| Formula | Symmetry | System | Functional | Remark | Result |
|---|---|---|---|---|---|
| a free-standing (110) film of 14 cation layers cut from zinc blende (F-43m) ZnO | - | indexed on a 4.5 × 4.5 × 4.5 Å cell, bare | r2SCAN+rVV10 | not checked against measurements | layer-averaged bond length for cation layer 7 (layer 1 outermost, both faces averaged) 1.968 Å |
| S adsorbed on clean Cu(110), coverage 16.7 nm⁻² | - | removal of one surface atom as Cu(g), 0.72 nm² supercell | rev-vdW-DF2//r2SCAN+rVV10 | not checked against measurements; a rebuilt layer, which a real surface needn't reach; an upper bound | lowest removal energy found among the sites, with any ligands supplied by the surface 3.89 eV |
| densified non-crystalline SiO2 | - | one Kr atom | transition-state theory on r2SCAN on r2SCAN+rVV10 geometries | not checked against measurements; the glass is a bond-switching model; uncertain by an order of magnitude or more; a real film may be far more permeable | log10 permeability in mol/(m s Pa) at 25 °C (dilute-gas limit, median of 5 cells) -72.8; log10 permeability in mol/(m s Pa) at 200 °C (dilute-gas limit, median of 5 cells) -51.3; log10 permeability in mol/(m s Pa) at 400 °C (dilute-gas limit, median of 5 cells) -40.4; log10 permeability in mol/(m s Pa) at 900 °C (dilute-gas limit, median of 5 cells) -29.3 |
| HF-induced splitting of SiH2(OH)-SnH3 (SiGeSn model cluster) at its Si–Sn bond under aqueous conditions | - | 3 additional explicit H₂O, etchant at 1 mol L⁻¹, associative reaction path | ωB97M-V/SMD//B3LYP-D4 | this method missed its lab check | gas-phase electronic contribution to the activation free energy at 25 °C 17.1 kJ mol⁻¹; contribution of implicit solvation to the free energy of activation at 25 °C -23.2 kJ mol⁻¹; ΔZPE‡ at 25 °C 10.8 kJ mol⁻¹; thermal enthalpy component of the free energy barrier at 25 °C -1.0 kJ mol⁻¹; entropic barrier −TΔS‡ at 25 °C 52.2 kJ mol⁻¹ |
| Ta2N | P-31m | Au migration by the vacancy mechanism, on Ta's site, paired with a vacancy of Ta | optB86b-vdW on r2SCAN geometries | the same calculation in r2SCAN missed its lab check | activation energy of diffusion at a fixed vacancy concentration 3.31 eV |
| LiRhGa2 | Fm-3m | r2SCAN structure | HSE06 | - | ballistic conductance per unit area across the (001) plane 0.926 ×10¹⁵ S/m²; ballistic conductance per unit area across the (110) plane 0.889 ×10¹⁵ S/m²; ballistic conductance per unit area across the (111) plane 0.926 ×10¹⁵ S/m² |
| Mo | Im-3m, #229 | In impurity on the (110) surface, In adatom at the step of unreconstructed vicinal (5 4 -1), 11.5 Å wide terraces, one In every 8.1 Å along the [1-11] step direction | PBEsol | converged only to about 0.04 eV | ΔΦ relative to the clean surface 0.02 eV |
| the gas-phase dissociative ionization e⁻ + Si(vinyl)F → SiF⁺ + C2H3 + 2 e⁻ | - | - | CCSD(T)//ωB97X-D3(BJ) | not checked against measurements | 0 K thermochemical threshold energy 11.02 eV |
| slab model of the tetragonal HfO2 (101) surface (P42/nmc, free-standing, 3 cation layers) | - | lattice allowed to relax in the film plane, areas evaluated as cut, nothing adsorbed, axes of the 3.6 × 3.6 × 5.2 Å cell | r2SCAN+rVV10 | this method missed its lab check; the film left that phase as it relaxed, and what it became depends on the search | percent change in the distance between cation planes 1 and 2 with respect to the bulk (counting inward from each surface and averaging the two) 3.0 % |
| bare (111) slab of bixbyite-phase Y2O3 | - | - | r2SCAN on r2SCAN+rVV10 geometries | - | out-of-plane electronic dielectric constant at the center of a thin slab 3.9 |
| the reaction SiN(C(CH3)(NCH3))(CH3)* → Me-amd* + Si* on Rh(111) | - | Me-amd: N,N'-dimethylacetamidinate | optB88-vdW//rev-vdW-DF2 | the same calculation in rev-vdW-DF2 missed its lab check | activation barrier relative to the adsorbed reactant 0.30 eV |
| the gas-phase dissociation SiBr(NMe2) → Si(NMe2) + Br | - | - | B2GP-PLYP-D3(BJ)//ωB97X-D3(BJ) | not checked against measurements | BDE at 0 K 3.77 eV |
| gaseous Mo(Si(OSiH3)3)Cl4 | - | - | ωB97X-D3(BJ) | - | net dipole moment 3.85 D |
| 4H-SiC | P63mc | In on C's site, 4H polytype, hexagonal (h) C site, charge -1, no free-carrier scattering, 1e20 defects/cm³ | PBEsol (partly with r2SCAN force constants) + T-matrix and Boltzmann transport | the same calculation in r2SCAN missed its lab check on dopants that give free carriers; the defect's scattering is probably a little low; from a small supercell, whose images affect the defect strongly | mean defect-induced phonon scattering rate at 2 THz 3.3 ns⁻¹; mean defect-induced phonon scattering rate at 3 THz 220 ns⁻¹; mean defect-induced phonon scattering rate at 4 THz 150 ns⁻¹; mean defect-induced phonon scattering rate at 6 THz 58 ns⁻¹; mean defect-induced phonon scattering rate at 8 THz 160 ns⁻¹; mean defect-induced phonon scattering rate at 12 THz 140 ns⁻¹ |
| adsorbed CH3C(O)2CHC(CH)O on Ru(10-11) | - | - | rev-vdW-DF2 | - | shortest C–Ru bond length between adsorbate and surface 2.05 Å; shortest O–Ru bond length between adsorbate and surface 2.04 Å; longest C-C bond length in the adsorbate 1.53 Å; largest C-O bond length inside the adsorbate 1.45 Å |
| Sc,V-codoped polar orthorhombic ZrO2 (Pca2₁) with 9.38% Sc and 9.38% V on the cation sites | - | relaxed lattice parameters and positions (zero stress), one Zr26Sc3V3O64 SQS, no configurational averaging | PBEsol | linear only in small fields | mean static relative permittivity at constant strain 32.8; κ along the long axis a (static, fixed strain) 27.1; b-axis static k value at fixed strain 36.7; static dielectric constant along the polar c axis at fixed strain 34.7 |